DFT results

r2SCAN gives interstitial O near the interface of SiO$_{2}$ on the polar faces of Al$_{0.25}$Ga$_{0.75}$N (2.4 Å into the Al0.25Ga0.75N from interface 2, the N face, (000-1), of Al0.25Ga0.75N against SiO2, bonded to 2 Al + 2 Ga at charge +2, bonded to 2 Al + 1 Ga at charge -2) (remark: one site in one model; a metastable level in HSE06; the same calculation in HSE06 missed its lab check) an E$_{t}$ − E$_{v}$ (0/-1), Al$_{0.25}$Ga$_{0.75}$N of 2.19 eV.
HISS gives Ga-on-Si substitution near the Si$_{3}$N$_{4}$/polar Al$_{0.25}$Ga$_{0.75}$N interfaces (d = 1.7 Å into a-Si$_{3}$N$_{4}$ from the metal-polar (0001) Al$_{0.25}$Ga$_{0.75}$N interface (#1), 4 N nearest neighbours) (remark: one site in one model; the same calculation in HSE06 missed its lab check) an E$_{t}$ − E$_{v}$ (0/-1), Al$_{0.25}$Ga$_{0.75}$N of 1.53 eV.
r2SCAN gives V_N defect in the interface region of Al$_{2}$O$_{3}$ on Al$_{0.25}$Ga$_{0.75}$N(0001) (Ga-face Al$_{0.25}$Ga$_{0.75}$N(0001)/Al$_{2}$O$_{3}$, interface no. 1, 1.5 Å on the Al$_{0.25}$Ga$_{0.75}$N side) (remark: one site in one model; a metastable level in HSE06; the defect moves or rebonds away from this site; a lower state of another sort isn't counted; the same calculation in HSE06 missed its lab check) an E$_{t}$ − E$_{v}$ (+3/+2), Al$_{0.25}$Ga$_{0.75}$N of 1.00 eV.